First-principles data

PBE predicts that ZrMoN2 [R-3m] (at 5 GPa) has a density of electronic states g(E) within roughly 0.2 eV on either side of the Fermi level of 0.510 states/eV per atom and an average band velocity magnitude at EF of 4.989 10⁵ m/s.